When LaHg2 [P6/mmm] is calculated with r2SCAN meta-GGA, the bulk modulus is 57 GPa. We ran r2SCAN meta-GGA on LiCeMgHg [P4/nmm] and found that its net moment is 0.0 μB per atom. When magnesium boronitride [P-6m2] is calculated with r²SCANh, the calculated band gap is 2.5 eV. We ran HSE06 hybrid DFT on fluorite-type barium dibromide and found that its calculated least direct gap is 5.90 eV. We ran r²SCAN, Reuss's bound at 300 K on Li2NbO2F [P63/mmc] and found that its Reuss bulk modulus at 300 K by r2SCAN is 119 GPa. We ran DFT (PBE) on NbB12 [Fm-3m] and found that its density is 3.72 g/cm³, its energy above competing phases is 130 meV/atom, its cohesive energy is 6.34 eV/atom and its states at Fermi level is 0.13 per eV per atom. When KMoCl6 [C2] is calculated with r²SCAN+U+rVV10, the calculated band gap is 1.1 eV. When RuIrF6 [R-3] is calculated with r2SCAN meta-GGA, the largest atomic moment is 0.62 μB, the magnetisation is 0.12 T and the lead of parallel spins over the best other order is 0.0 meV per magnetic atom. When Ca3Pb [Pm-3m] is calculated with r2SCAN meta-GGA, the net moment is 0.0 μB per atom. When Co2Si5O12 [I222] is calculated with r²SCAN+U, the largest atomic moment is 2.50 μB, the magnetisation is 0.00 T and the lead of parallel spins over the best other order is -13 meV per magnetic atom. When Li2PbF6 [P-31m] is calculated with HSE06 hybrid DFT, the calculated least direct gap is 5.65 eV, the density is 5.40 g/cm³ and the energy above competing phases is -39 meV/atom. When vanadium diboride [P63/mmc] is calculated with r2SCAN meta-GGA, the energy of formation is -0.7 eV per atom. As measured, VB2 (hexagonal, P6/mmm) has a formation enthalpy of -203.9 kJ/mol. When K2CdGe [Cmcm] is calculated with r2SCAN meta-GGA, the density is 3.25 g/cm³, the energy above competing phases is -30 meV/atom and the cohesive energy is 1.87 eV/atom. When MnF3 [P6/m] is calculated with r²SCAN+U, the density is 2.97 g/cm³. Experimentally, MnF3 (triclinic, distorted rhombohedral, P-1) has a density of 3.66 g/cm³ (powder, X-ray diffraction). When PdAu3Bi2 [R-3m] is calculated with r2SCAN meta-GGA, the calculated band gap is 0.0 eV. We ran r2SCAN meta-GGA on SrRh3Sb2 [P6/mmm] and found that its volume is 20 Å³ per atom.